According to r2SCAN meta-GGA, the N–Si complex (N<sub>O</sub>–Si<sub>Hf</sub>) in monoclinic HfO<sub>2</sub> (P2<sub>1</sub>/c, No. 14) has an E<sub>bind</sub> (N<sub>O</sub><sup>••</sup> + Si<sub>Hf</sub><sup>×</sup> -> (N<sub>O</sub>–Si<sub>Hf</sub>)<sup>••</sup>, > 0 is attractive) of 1.79 eV and an E<sub>bind</sub> (N<sub>O</sub>′ + Si<sub>Hf</sub><sup>×</sup> -> (N<sub>O</sub>–Si<sub>Hf</sub>)′, > 0 is attractive) of 0.46 eV.